Calculated properties

We ran PET-MAD-S 1.6 (machine-learned potential) on InGaN2 in Pmc2_1 and found that its wavenumber of the lowest-lying optical phonon at the Brillouin zone centre (negative if imaginary) is 92.64 cm⁻¹.
When In3P2As in P6_3mc is calculated with MACE-MPA-0+D3(BJ) (machine-learned potential), the wavenumber of the lowest-lying optical phonon at the Brillouin zone centre (negative if imaginary) is 29.06 cm⁻¹.
We ran PET-OMat-S (machine-learned potential) on Sc4InBAs6 in P3m1 and found that its wavenumber of the lowest-lying optical phonon at the Brillouin zone centre (negative if imaginary) is -95.07 cm⁻¹.
When GeBiInSe4 in I-4m2 is calculated with LDA, the wavenumber of the lowest-lying optical phonon at the Brillouin zone centre (negative if imaginary) is -97.12 cm⁻¹.